DFT results

Calculations on LiIr [P-6m2] with HSE (remark: not checked against measurements) yield a total Fermi surface area, summed over both spins of 37.6 Å⁻², a ⟨vF⟩ of 9.78 ×10⁵ m/s and a g(EF), electronic density of states per atom at the Fermi level of 0.435 states/(eV atom). With r²SCAN on r²SCAN+rVV10 geometries, we obtain for a C atom (bonded to 2 O, and to O of the surface) of intact adsorbed CO2 on bare MgO(100) (coverage 0.71 per nm²) a Bader charge on C in the ground state of 2.17 e. Calculations on the gas-phase electron-impact dissociative ionization ScFCl2 + e⁻ → Cl⁺ + ScFCl + 2e⁻ with B2GP-PLYP-D3(BJ)//ωB97X-D3(BJ) (remark: not checked against measurements) yield a thermodynamic energy threshold E_thr at 0 K of 18.12 eV. With PBEsol + Boltzmann transport with a constant relaxation time, we obtain for B2CLaNi2 [I4/mmm] (DFT-r2SCAN optimised crystal structure) (remark: the same calculation in r2SCAN missed its lab check on Hall coefficients for a constant mean free path; a component's sign depends on the scattering that is assumed) an ordinary low-field Hall coefficient RH for B ∥ a at 295 K (negative for electrons) of -1.13 ×10⁻¹⁰ m³/C, a low-field ordinary Hall coefficient RH at 295 K for B ∥ c of -0.421 ×10⁻¹⁰ m³/C and a low-field ordinary Hall constant at 295 K, averaged over field directions (positive if hole-like) of -0.893 ×10⁻¹⁰ m³/C. Calculations on an O atom (bonded to 4 In; 2.77 Å from the defect) at an O vacancy holding one H (charge +1; as H on metal; the missing O was bonded to 2 In and 2 Zn; nearest metals Zn at 1.8 Å, In at 2.1 Å, In at 2.3 Å, Zn at 2.5 Å and In at 3.1 Å) in amorphous phase of In-Ga-Zn-O with 1:1:2 cation stoichiometry with r²SCAN (remark: not checked against measurements; a learned potential made the glass; without the cell's charged background, about 0.2 eV higher per unit of positive charge; with the core hole its sign may differ) yield an initial-state O 1s core-level binding energy shift relative to the O average in the defect-free film of 0.01 eV and an O 1s binding energy shift without final-state effects, relative to the same atom in the absence of the defect of 0.33 eV. With ωB97M-V//ωB97X-D3(BJ), we obtain for the gas-phase dissociative electron attachment e⁻ + SiCl2(NEtMe) → SiCl2 + NEtMe⁻ (remark: not checked against measurements) a thermodynamic energy threshold E_thr at 0 K of 1.53 eV. Calculations on an In atom (with a share of the trapped electrons; neighbours O at 2.08, 2.12, 2.31 and 2.39 Å; nearest metal In at 2.80 Å; 1.97 Å from the defect) at an O vacancy (charge 0; the missing O was bonded to 4 In; nearest metals In at 1.8 Å, In at 2.0 Å, In at 2.6 Å, In at 3.0 Å and In at 3.7 Å) in amorphous In2O3 with r²SCAN ΔSCF (remark: not checked against measurements; a learned potential made the glass; it may ionize in a larger cell) yield an indium 3d core-level binding energy minus its mean value in the film without defects of -0.16 eV. With r²SCAN+rVV10//rev-vdW-DF2, we obtain for adsorbed HCHO on Ni(111) (remark: the same calculation in rev-vdW-DF2 missed its lab check on binding energies) a free energy of adsorption with harmonic vibrational contributions at 200 °C and 10 Pa of -0.02 eV, a free energy of adsorption with harmonic vibrational contributions at 300 °C and 10 Pa of 0.24 eV and a free energy of adsorption with harmonic vibrational contributions at 400 °C and 10 Pa of 0.49 eV. With LAK on r²SCAN geometries, we obtain for an O atom (bonded to 3 Zn; to 4 Zn without the defect; 1.45 Å from the defect) at interstitial H (charge +1; as a hydroxyl; nearest metals Zn at 2.4 Å, In at 2.5 Å, Zn at 2.6 Å, In at 2.7 Å and Zn at 2.7 Å) in amorphous indium-zinc oxide (1:1 In:Zn) (remark: such values missed their lab check; a learned potential made the glass; includes a lasting rearrangement of the glass; the sign means little, as η is near 1) a NQCC C_Q for ¹⁷O of 2.13 MHz. With DD-PBE0 on HSE06 geometries, we obtain for an As vacancy in zinc-blende AsGa [F-43m] (charge +2, spin 1/2, about C3v symmetry, nucleus: As with 4 Ga at 2.45 to 2.46 Å, 6.02 Å from the atom with the most spin, mean of 3 alike) (remark: this charge is never the stable one; rough, as it's sensitive to the k-mesh) a ⁷⁵As nuclear quadrupole coupling constant of 14.0 MHz. With B3LYP-D4/C-PCM, we obtain for the intermediate in the aqueous cleavage of the As-O bond of As(OH)2-OAs(OH)2 (a cluster model of the native oxide of a III-V compound of As) by F⁻ (3 further explicit waters, etchant at 1 mol/L, associative path; at this point: adduct) an As–O distance to the leaving group of 1.902 Å, an As-F bond length (entering group) of 2.313 Å and a bond angle between the newly attached and departing groups of 172 degrees. Calculations on tBuNH2 adsorbed on Si(100)-(2×1), with one Cl on each dimer atom (coverage 0.85 per nm², reacted: its N on 1 Si, Cl came loose from the slab, and in the surface 1 Si-Cl bond opened) with HSE06-D3//r²SCAN+rVV10 (remark: not checked against measurements; other products may be lower) yield a reactive adsorption energy relative to the gas-phase molecule (negative = exothermic) of -0.38 eV. With ωB97M(2) with measured sublimation enthalpies and rev-vdW-DF2's formation energy of the solid, we obtain for the overall reaction MoO2Cl2 (g) + 4SiHCl3 (g) + 3H2 (g) → MoSi2 (s) + 2SiCl3OH (g) + 8HCl (g) (remark: the same calculation in ωB97M-V missed its lab check) a reaction enthalpy at 298 K of 0.85 eV. With r²SCAN, we obtain for an O atom (bonded to 2 In and 1 Zn; 3.75 Å from the defect) at interstitial H (charge -1; as a hydroxyl; nearest metals In at 2.5 Å, Ga at 2.5 Å, Ga at 2.6 Å, Zn at 2.6 Å and In at 3.1 Å) in amorphous InGaZnO4 of low density (5.53 g/cm³) (remark: not checked against measurements; a learned potential made the glass; metals trap two of the electrons, and in HSE06 such forms are almost never as stable as charge +1; includes a lasting rearrangement of the glass; without the cell's charged background, about 0.2 eV higher per unit of positive charge; with the core hole its sign may differ) an initial-state O 1s core-level binding energy shift relative to the O average in the defect-free film of -0.47 eV and an O 1s binding energy shift without final-state effects, relative to the same atom in the absence of the defect of 0.01 eV. With r²SCAN on r²SCAN+rVV10 geometries, we obtain for an F atom (in F3W; bonded to W, and to Ru of the surface; one of 2 alike) of the adsorbed product of the step WF4* → WF3* + F* (earlier: WF6 dissociates at its bond to F, then the fragment gives F to the face) on bare Ru(0001) (coverage 0.99 per nm²) (remark: the product may have lower forms) a Bader charge on F in the ground state of -0.66 e, an atoms-in-molecules (AIM) charge on F with the core vacancy present and its charge counted of -0.03 e, an adsorbate Bader electron gain in the core-hole state (overstates charge transfer) of 0.70 and a range (max − min) of F 1s shifts over like atoms in the initial-state approximation of 0.18 eV. Calculations on the F interstitial paired with O-site S in monoclinic HfO2 [P2_1/c] (charge -1, on the O site with 3 Hf at 2.04 to 2.14 Å, atom: S with 4 Hf at 2.41 to 2.73 Å, 1 F at 2.61 Å and 9 O at 2.61 to 3.06 Å, part of the defect) with r²SCAN yield a ground-state Bader charge of S of -1.10 e. Calculations on the gas-phase reaction NbH(OEt)4 → Nb(OEt)3 + EtOH with ωB97M(2)//PBE0-D3(BJ) (remark: not checked against measurements; the saddle lies below the separated products) yield a ΔH^‡(298 K), single step of 200.5 kJ/mol. Calculations on H interstitial in amorphous In-Zn-O (In:Zn = 1:3) (153-atom cell, configuration 4) with HISS + transition-state theory with r²SCAN prefactors (remark: a learned potential made the glass; the activation energy is too high, to judge by measurements; the highest saddle's energy is only estimated) yield a log10 D (cm²/s) at 100 °C, q = +1 of -15.8, a log10 D (cm²/s) at 200 °C, q = +1 of -12.6, a log10 D (cm²/s) at 300 °C, q = +1 of -10.6 and a log10 D (cm²/s) at 400 °C, q = +1 of -9.1. With rev-vdW-DF2, we obtain for CHCHCHCHC adsorbed on Al/Ni-terminated NiAl(110) a shortest C-Ni distance (adsorbate C, surface Ni) of 1.93 Å, a shortest C-Al distance (adsorbate C, surface Al) of 2.15 Å, a shortest H-Ni distance (adsorbate H, surface Ni) of 1.76 Å, a longest C–C bond in the adsorbed species of 1.43 Å and a largest C-H bond length inside the adsorbate of 1.16 Å. Calculations on an extra La atom in hydrogenated amorphous silicon carbonitride (SiCN:H) with 39% H (charge +1, mean over cells) with r²SCAN (remark: the glass is a bond-switching model) yield a Bader net charge qB of La at the top of the migration barrier of 1.97 e, a total spin moment at the transition state (TS) of the hop of 0 Bohr magnetons, a La nearest-neighbor distance at the top of the migration barrier of 2.13 Å and an elastic strain energy of the glass network at the migration transition state of 6.85 eV. Calculations on Ta-site Ti in θ-NTa with RPBE (remark: a doubtful electronic state; not checked against measurements) yield a relaxation volume ΔV_rel of -1.7 Å^3, a slope of the defect formation energy versus biaxial strain in the (001) plane (tensile positive) of 39 meV/% and a dE_f/dε (uniaxial stress ∥ [100], tensile ε > 0) of 14 meV/%. With LAK on r²SCAN geometries, we obtain for an In atom (bonded to 6 O at 2.06 to 2.51 Å) in amorphous In-Ga-Zn oxide (In:Ga:Zn = 3:1:1) (defect-free, quenched sample 2) (remark: such values missed their lab check, which had only other elements; a learned potential made the glass) a QCC C_Q for In-115 of -287 MHz. Calculations on the reaction C2H2* → 2 CH* on Si-terminated IrSi(011) (axes b < a < c) with optB88-vdW//rev-vdW-DF2 (remark: not checked against measurements) yield a reaction energy for separately adsorbed reactants and products of 1.47 eV. With ωB97M-V//ωB97X-D3(BJ), we obtain for gaseous AsH2(SiMe3) (name: (trimethylsilyl)arsine) an energy of the relaxed cation relative to the cation at the neutral geometry of -0.76 eV. With rev-vdW-DF2//r²SCAN+rVV10, we obtain for BuOH adsorbed on β-Si3N4(0001) with 6.0 F and 6.0 NH per nm² (coverage 0.67 per nm², intact) (remark: not checked against measurements) a ΔE_ads (negative means binding) of -0.57 eV. With LAK on r²SCAN geometries, we obtain for an O atom (bonded to 1 Ga and 2 Zn at 1.79 to 1.94 Å) in amorphous phase of In-Ga-Zn-O with 1:1:4 cation stoichiometry (non-defective cell, melt-quench realization 1) (remark: such values missed their lab check; a learned potential made the glass) a NQCC C_Q for ¹⁷O of 4.92 MHz. Calculations on a surface Mo atom (bonded to O and 10 Mo, and to 2 C of the adsorbate; 0.9 Å below the adsorbate-free surface's top heavy atom) beside intact adsorbed CoCp(CO)2 on Mo(110) surface with a 1/2 ML (2×1) oxygen overlayer in threefold sites (coverage = 0.89/nm2) with r²SCAN ΔSCF on r²SCAN+rVV10 geometries (remark: its lab check passed, but had no case like this) yield a Mo 3d5/2 core-level binding energy relative to EF (calibrated against one experimental peak) of 228.35 eV, a Mo 3d5/2 CLS relative to the substrate component of 0.46 eV, a Mo 3d5/2 initial-state shift vs. the substrate line of 0.59 eV and a final-state (screening) contribution to the Mo 3d5/2 binding energy shift from the substrate line of -0.13 eV. Calculations on the reaction Ba* + 2 F* → Ba vacancy + BaF2(g) at a top Ba atom (originally bonded to 7 F) on BaF2(111) (1.48 nm² cell) with HSE06-D3(BJ)//r²SCAN+rVV10 (remark: not checked against measurements) yield an etch product desorption energy of 5.87 eV. Calculations on the reaction CH2NH2* → CH2* + NH2* on Ni-terminated δ-Ni2Si(100) (axes b < a < c) with rev-vdW-DF2 (remark: this method missed its lab check) yield an activation barrier relative to the adsorbed reactant of 1.17 eV. Calculations on an O atom (bonded to 2 In and 1 Ga; 2.26 Å from the defect) at interstitial H (charge -1; as a hydroxyl; nearest metals Ga at 2.4 Å, In at 2.6 Å, Ga at 2.9 Å, Ga at 3.0 Å and Ga at 3.1 Å) in amorphous In-Ga oxide (In:Ga = 1:1) with LAK on r²SCAN geometries (remark: such values missed their lab check; a learned potential made the glass; metals trap two of the electrons, and in HSE06 such forms are almost never as stable as charge +1; includes a lasting rearrangement of the glass) yield a NQCC C_Q for ¹⁷O of 4.23 MHz. With rev-vdW-DF2, we obtain for CH3CH(CH3)NCCHNC(C)CH3/CoAl(110) with mixed Al/Co termination a total net Bader charge summed over the adsorbate atoms of -2.40 e, a ΔWF on adsorption, 1.6 nm² per adsorbate of -0.81 eV and a highest harmonic wavenumber of the adsorbate of 3048 1/cm. With rev-vdW-DF2//r²SCAN+rVV10, we obtain for (101)-oriented anatase-phase TiO2 with HCl adsorbed on its previously bare surface at an areal density of 1.7 nm⁻² (1.16 nm² supercell) a change in vacuum level on surface modification, aligned to the potential in the slab interior of 0.40 eV.